First-principles data

We ran HSE06 on the Si–Sn complex (Si_i–Sn_Si) in diamond cubic Si (charge +1, spin 1/2, about Cs symmetry, nucleus: Si with 4 Si at 2.35 to 2.44 Å and 1 Sn at 2.68 Å, 2.43 Å from the atom with the most spin, mean of 2 alike) (remark: this charge is never the stable one) and found that its Voronoi spin population of the atom is 0.041 electrons, its s contribution to the site's PAW-sphere spin magnetisation is 0.004 electrons, its net p-electron spin within the atom's projector augmented-wave sphere is 0.010 electrons and its d-orbital spin population in the atom's PAW sphere is 0.002 electrons.